{"formula": "Au₆Hg₂Pt₃Zn", "sg": "Cmm2", "case": "+2% (100) biaxial strain", "xc": "r2SCAN+SOC", "density of states within about 0.4 eV of the Fermi level [states/eV per atom]": 0.327}
{"formula": "PbSiTe₃", "sg": "P3̄1m", "xc": "DFT-LDA", "density of states within about 0.4 eV of the Fermi level [states/eV per atom]": 0.446, "highest zone-centre vibration of the computed cell [cm⁻¹]": 463.2}
{"formula": "Ir₃S₈", "sg": "R3̄", "xc": "mBEEF", "density of states within about 0.4 eV of the Fermi level [states/eV per atom]": 0.208}
{"formula": "FePdZr₂", "sg": "P4/mmm", "xc": "r2SCAN+SOC", "density of states within about 0.4 eV of the Fermi level [states/eV per atom]": 0.795, "largest spin moment on one atom [μB]": 1.949, "largest orbital moment on one atom, in size [μB]": 0.034}
{"formula": "Mo₃Nb₂Ta₄W₃", "sg": "I4/mmm", "xc": "MS0", "density of states within about 0.4 eV of the Fermi level [states/eV per atom]": 0.693, "energy of mixing from Ta2NbMo3 and Ta2NbW3 in the P4/mmm structure [meV/atom]": -1.407}
{"formula": "C₃NTi₄V₄", "sg": "I4mm", "xc": "rSCAN", "density of states within about 0.4 eV of the Fermi level [states/eV per atom]": 0.639}
{"formula": "PS₃Sc₄", "sg": "Pm3̄m", "xc": "r²SCAN", "density of states within about 0.4 eV of the Fermi level [states/eV per atom]": 0.438, "shear modulus (Hill average) [GPa]": 64.51, "Young's modulus (Hill average) [GPa]": 160.9, "highest zone-centre vibration of the computed cell [cm⁻¹]": 347.1, "energy of mixing from ScS and ScP in the Fm-3m structure [meV/atom]": -39.56, "Poisson's ratio (Hill average)": 0.247}
{"formula": "Lu₆O₁₂Ta", "sg": "R3̄", "xc": "r²SCAN", "remark": "doubtful: the average over energy may be far from the value at the Fermi level itself, and can even change the other way", "density of states within about 0.4 eV of the Fermi level [states/eV per atom]": 0.489}
{"formula": "SeTe₅Ti₃", "sg": "P31m", "xc": "HSE06+D3(BJ)", "density of states within about 0.4 eV of the Fermi level [states/eV per atom]": 0.299, "shear modulus (Hill average) [GPa]": 33.02, "Young's modulus (Hill average) [GPa]": 78.86, "highest zone-centre vibration of the computed cell [cm⁻¹]": 313.5, "energy of mixing from TiTe2 and TiSe2 in the P-3m1 structure [meV/atom]": 8.717, "Poisson's ratio (Hill average)": 0.194}
{"formula": "ordered GeS₀.₅Te₁.₅", "sg": "Cm", "xc": "rev-vdW-DF2", "density of states within about 0.4 eV of the Fermi level [states/eV per atom]": 0.394, "highest zone-centre vibration of the computed cell [cm⁻¹]": 341.8}
{"formula": "ClKN₂Na", "sg": "C2/m", "xc": "GGA-PBEsol", "density of states within about 0.4 eV of the Fermi level [states/eV per atom]": 0.450, "shear modulus (Hill average) [GPa]": 11.85, "Young's modulus (Hill average) [GPa]": 30.28, "highest zone-centre vibration of the computed cell [cm⁻¹]": 1876, "energy of mixing from K2N2Cl and Na2N2Cl in the C2/m structure [meV/atom]": 15.22, "Poisson's ratio (Hill average)": 0.277}
{"formula": "AsBiHf₄Sb₂Ti₄", "sg": "Amm2", "xc": "GGA-PBEsol", "density of states within about 0.4 eV of the Fermi level [states/eV per atom]": 0.663, "shear modulus (Hill average) [GPa]": 44.35, "Young's modulus (Hill average) [GPa]": 119.6, "highest zone-centre vibration of the computed cell [cm⁻¹]": 318.5, "Poisson's ratio (Hill average)": 0.348, "longitudinal speed of sound in a polycrystal [km/s]": 4.300}
{"formula": "Au₄BiCd₂Sb₂Sn₃", "sg": "I4̄2m", "xc": "HSE", "remark": "doubtful", "density of states within about 0.4 eV of the Fermi level [states/eV per atom]": 0.317}
{"formula": "HfZr5AuSn", "sg": "Pmm2", "xc": "r²SCAN", "density of states within about 0.4 eV of the Fermi level [states/eV per atom]": 0.795, "highest zone-centre vibration of the computed cell [cm⁻¹]": 256.4, "energy of mixing from Zr6AuSn and Hf6AuSn in the Pm-3 structure [meV/atom]": 1.974}
{"formula": "Cu₂InNiSn₈", "sg": "I4/mmm", "xc": "optB86b-vdW", "density of states within about 0.4 eV of the Fermi level [states/eV per atom]": 0.478}
{"formula": "Ti6Nb3NiPd2", "sg": "Cmmm", "case": "+1.12% shear strain between [100] and [001]", "xc": "r²SCAN", "density of states within about 0.4 eV of the Fermi level [states/eV per atom]": 0.991, "energy relative to the unstrained cell [meV/atom]": 0.397, "shear stress [GPa]": 0.705}